formula, system, method, remark, isotropic ²⁹Si hyperfine parameter A_iso [MHz], anisotropic ²⁹Si hyperfine constant b (A∥ = a + 2b) [MHz]
beta-CSi, "substitutional ruthenium impurity at the silicon site, 3C polytype, charge +1, spin 1/2, about D2d symmetry, nucleus: Si with 4 C at 1.88 to 1.92 Å, 3.11 Å from the atom with the most spin, mean of 4 alike", DD-PBE0 on HSE06 geometries, the isotropic part lacks core polarization, -35.0, -4.65